DFT results

At the HISS level, V<sub>5</sub>Pt in Cmmm shows a lowest optical phonon at the zone centre (negative if imaginary) of 133.7 cm⁻¹.
At the DFT-r2SCAN level, Ta<sub>3</sub>PtN in Pm-3m shows a lowest optical phonon at the zone centre (negative if imaginary) of 87.26 cm⁻¹.
According to DFT-HSE06, BaRh<sub>2</sub>O<sub>6</sub> in P-31m has a lowest optical phonon at the zone centre (negative if imaginary) of 83.61 cm⁻¹.
At the DFT-HSE06 level, Al<sub>2</sub>Cu<sub>2</sub>S<sub>2</sub>TeSe in Cm (cell parameters taken from Sc<sub>2</sub>Cu<sub>2</sub>S<sub>2</sub>TeSe) shows a lowest optical phonon at the zone centre (negative if imaginary) of -43.31 cm⁻¹.
At the DFT-HSE06 level, LaZn3Si in I4mm shows a lowest optical phonon at the zone centre (negative if imaginary) of 97.48 cm⁻¹.
According to DFT-PBEsol, Zr<sub>2</sub>RuZn in P4/mmm has a lowest optical phonon at the zone centre (negative if imaginary) of 112.5 cm⁻¹.
At the N12 level, HfPdZn<sub>4</sub> in P4/mmm shows a lowest optical phonon at the zone centre (negative if imaginary) of 77.36 cm⁻¹.
According to rVV10, VInSbF<sub>6</sub> in P3 ((0001) in-plane biaxial strain of -1%) has a lowest optical phonon at the zone centre (negative if imaginary) of 78.20 cm⁻¹.
According to DFT-r2SCAN, Ag<sub>2</sub>HgSiS<sub>3</sub>Se in Cm has a lowest optical phonon at the zone centre (negative if imaginary) of 19.99 cm⁻¹.
At the DFT-PBEsol level, Zr<sub>2</sub>Ge in P4/nmm shows a lowest optical phonon at the zone centre (negative if imaginary) of 107.4 cm⁻¹, a resistivity from phonons at 300 K (in the basal plane) of 30.18 μΩ cm, a resistivity from phonons at 300 K (along c) of 36.86 μΩ cm, an electron-phonon coupling constant λ of 0.413 and an electrons' mean free path at 300 K of 5.522 nm.
At the DFT (LDA) level, InYAuAg in F-43m shows a lowest optical phonon at the zone centre (negative if imaginary) of 82.39 cm⁻¹.
At the DFT-r2SCAN level, Zn2TiO4 in P-3m1 shows a lowest optical phonon at the zone centre (negative if imaginary) of -70.35 cm⁻¹.
At the DFT-r2SCAN level, GePb<sub>2</sub>Te<sub>3</sub> in P-3m1 shows a lowest optical phonon at the zone centre (negative if imaginary) of -56.03 cm⁻¹.
At the PET-OMat-S (machine-learned potential) level, YTi<sub>3</sub> in Cmcm shows a lowest optical phonon at the zone centre (negative if imaginary) of 80.20 cm⁻¹.
At the DFT-HSE06 level, ZrNi<sub>4</sub>Sn in F-43m shows a lowest optical phonon at the zone centre (negative if imaginary) of -102.8 cm⁻¹.
At the DFT-PBEsol level, MgSe in R3m (+1% uniaxial strain along [1-100]) shows a lowest optical phonon at the zone centre (negative if imaginary) of 47.23 cm⁻¹, a mean electronic relative permittivity of 4.760 and a long-wavelength refractive index (mean over directions) of 2.182. Experimentally, unstrained MgSe (rock salt, Fm-3m) has an electronic permittivity of 5.9 and a refractive index of 2.44 (at 589 nm).
At the HSE06+D3 level, SiNH6F in R3m shows a lowest optical phonon at the zone centre (negative if imaginary) of -243.4 cm⁻¹.
According to DFT-PBEsol, Ti<sub>3</sub>Te in Cmcm has a lowest optical phonon at the zone centre (negative if imaginary) of 42.78 cm⁻¹.
At the DFT-PBEsol level, Pb<sub>3</sub>CdSe<sub>4</sub> in R-3m shows a lowest optical phonon at the zone centre (negative if imaginary) of 41.04 cm⁻¹, a mean lattice thermal conductivity at 300 K of 1.077 W/(m K), a lattice thermal conductivity across the c axis at 300 K of 1.015 W/(m K), a lattice thermal conductivity along the c axis at 300 K of 1.199 W/(m K) and a mean lattice thermal conductivity at 300 K with a single isotope of each element of 1.079 W/(m K).
At the DFT-PBEsol level, TiCu<sub>2</sub>Ni<sub>2</sub> in I4/mmm shows a lowest optical phonon at the zone centre (negative if imaginary) of 140.4 cm⁻¹.
At the DFT-PBEsol level, CaY<sub>2</sub>Au<sub>3</sub> in P4/mmm shows a lowest optical phonon at the zone centre (negative if imaginary) of 44.44 cm⁻¹, a resistivity from phonons at 300 K (in the basal plane) of 18.40 μΩ cm, a resistivity from phonons at 300 K (along c) of 26.62 μΩ cm, an electron-phonon coupling constant λ of 0.425 and an electrons' mean free path at 300 K of 6.358 nm.
At the DFT-PBEsol level, ScGaN<sub>2</sub> in C2/m shows a lowest optical phonon at the zone centre (negative if imaginary) of 116.1 cm⁻¹.
According to DFT-PBEsol, K4Be4AsP3 in Imm2 has a lowest optical phonon at the zone centre (negative if imaginary) of 80.05 cm⁻¹.
According to HSE06+D3(BJ), tantalum(IV) sulfide in R-3m (-2.4% [1-100] uniaxial strain, lateral dimensions fixed) has a lowest optical phonon at the zone centre (negative if imaginary) of 240.9 cm⁻¹.
According to DFT-PBEsol, Sr<sub>3</sub>CuAg<sub>2</sub>As<sub>3</sub> in R32 (pressurized to 2 GPa) has a lowest optical phonon at the zone centre (negative if imaginary) of 69.83 cm⁻¹.
At the DFT-r2SCAN level, ScTiAu<sub>4</sub>Al<sub>2</sub> in P4/mmm shows a lowest optical phonon at the zone centre (negative if imaginary) of 25.61 cm⁻¹.
At the PET-OMat-S (machine-learned potential) level, In3Al2P4Sb in R3m (on the lattice of In3Ga2P4Sb) shows a lowest optical phonon at the zone centre (negative if imaginary) of 30.17 cm⁻¹.
According to DFT-PBEsol, Cs2KAlCl6 in Fm-3m has a lowest optical phonon at the zone centre (negative if imaginary) of 13.60 cm⁻¹, a mean electronic relative permittivity of 2.787, a long-wavelength refractive index (mean over directions) of 1.669 and a birefringence (extraordinary less ordinary index) of 0.000.
At the DFT-PBEsol level, ZnCd<sub>4</sub>S<sub>2</sub>Se<sub>3</sub> in R3m (+2% biaxial strain parallel to (0001), zero out-of-plane strain) shows a lowest optical phonon at the zone centre (negative if imaginary) of 27.01 cm⁻¹.
At the PBEsol+D3(BJ) level, SbNS2F6 in C2/m (at 3 GPa) shows a lowest optical phonon at the zone centre (negative if imaginary) of 68.25 cm⁻¹.
At the DFT-r2SCAN level, Cs<sub>2</sub>Pd<sub>2</sub>PtSe<sub>4</sub> in Fmmm ((010) in-plane biaxial strain of +1.5%) shows a lowest optical phonon at the zone centre (negative if imaginary) of 42.44 cm⁻¹, a mean electronic relative permittivity of 6.318 and a long-wavelength refractive index (mean over directions) of 2.514.
At the GFN1-xTB (tight binding) level, SnC<sub>6</sub>Si in P3m1 shows a lowest optical phonon at the zone centre (negative if imaginary) of 68.50 cm⁻¹.